Relaxed structures from a DFT study of the reaction Ru(CH2CHCHCH2)(PhEt)* + O* → Ru(cyclo[C(CH2CH2)CHCHCHCHCH])(CH2CHCHCH2)* + OH* on Ru(10-15) precovered with 5.9 O per nm²

They can include metastable forms and reference structures, such as a clean host or a free molecule. Learned potentials proposed many of the starting structures, and made any amorphous part.

A slab (O10Ru100), relaxed in rev-vdW-DF2 with the first 50 atoms held:
110
Lattice="14.2115 0 0 -6.4626 11.9131 0 0 0 25" pbc="T T F"
Ru 7.378 0.919 6
Ru 6.086 3.301 6
Ru 4.793 5.684 6
Ru 3.501 8.067 6
Ru 2.208 10.449 6
Ru 0.273 0.148 6.134
Ru -1.02 2.53 6.134
Ru -2.312 4.913 6.134
Ru -3.605 7.296 6.134
Ru -4.897 9.678 6.134
Ru 4.793 1.058 6.803
Ru 3.501 3.441 6.803
Ru 2.208 5.824 6.803
Ru 0.916 8.206 6.803
Ru -0.377 10.589 6.803
Ru 11.899 0.287 6.937
Ru 10.607 2.67 6.937
Ru 9.314 5.053 6.937
Ru 8.022 7.435 6.937
Ru 6.729 9.818 6.937
Ru 2.208 1.198 7.607
Ru 0.916 3.581 7.607
Ru -0.377 5.963 7.607
Ru -1.669 8.346 7.607
Ru -2.962 10.729 7.607
Ru 9.314 0.427 7.741
Ru 8.022 2.81 7.741
Ru 6.729 5.192 7.741
Ru 5.437 7.575 7.741
Ru 4.144 9.957 7.741
Ru -0.377 1.338 8.411
Ru -1.669 3.72 8.411
Ru -2.962 6.103 8.411
Ru -4.254 8.485 8.411
Ru -5.547 10.868 8.411
Ru 6.729 0.567 8.544
Ru 5.437 2.949 8.544
Ru 4.144 5.332 8.544
Ru 2.852 7.714 8.544
Ru 1.559 10.097 8.544
Ru 11.25 1.477 9.214
Ru 9.957 3.86 9.214
Ru 8.665 6.242 9.214
Ru 7.372 8.625 9.214
Ru 6.08 11.008 9.214
Ru 4.144 0.706 9.348
Ru 2.852 3.089 9.348
Ru 1.559 5.471 9.348
Ru 0.267 7.854 9.348
Ru -1.026 10.237 9.348
Ru 8.675 1.622 10.021
Ru 7.37 3.999 10.006
Ru 6.082 6.388 10.006
Ru 4.795 8.763 10.006
Ru 3.496 11.15 10.006
Ru 1.555 0.845 10.126
Ru 0.284 3.226 10.144
Ru -1.027 5.631 10.147
Ru -2.318 7.977 10.113
Ru -3.605 10.399 10.157
Ru 6.053 1.751 10.823
Ru 4.792 4.135 10.823
Ru 3.491 6.516 10.772
Ru 2.201 8.897 10.811
Ru 0.886 11.284 10.838
Ru 13.167 0.956 10.925
Ru 11.894 3.362 10.908
Ru 10.585 5.741 10.92
Ru 9.292 8.14 10.915
Ru 7.986 10.502 10.922
Ru -1.671 11.444 11.632
Ru 10.562 1.158 11.738
Ru 3.518 1.891 11.666
Ru 9.327 3.507 11.7
Ru 2.173 4.304 11.668
Ru 7.98 5.883 11.734
Ru 0.902 6.634 11.664
Ru 6.747 8.24 11.719
Ru -0.37 9.062 11.654
Ru 5.423 10.647 11.832
Ru -0.377 4.425 12.315
Ru 0.835 2.086 12.448
Ru -3.034 9.196 12.358
Ru 8.127 1.212 12.503
Ru 6.764 3.752 12.497
Ru 5.404 6.031 12.47
Ru -1.719 6.721 12.459
Ru 2.901 10.823 12.503
Ru -4.258 11.469 12.469
Ru 4.107 8.425 12.568
Ru 12.471 2.229 13.109
Ru 11.262 4.449 13.13
Ru 9.795 6.987 13.146
Ru 8.682 9.267 13.117
Ru 2.94 6.239 13.218
Ru 7.368 11.697 13.196
O 2.497 1.352 13.279
Ru 4.157 3.911 13.312
O -1.444 8.522 13.279
Ru 1.638 8.498 13.309
Ru 0.311 10.981 13.388
Ru 5.483 1.424 13.456
O 4.505 10.111 13.571
O 7.213 2.362 13.831
O -0.21 1.569 14.132
O -2.884 6.183 14.086
O -5.265 10.911 14.168
O 4.486 2.727 14.63
O 0.875 9.489 14.612
O -0.675 11.904 14.685
